Computed values

Calculations on orthorhombic InGaBSb3(100) surface (space group #44) (8.3 Å film) with DFT-PBEsol yield a vacuum work function of 4.4 eV.
With DFT-r2SCAN, we obtain for rhombohedral CaPd3Au2(0001) surface (space group #166) (21.0 Å film) a vacuum work function of 3.7 eV.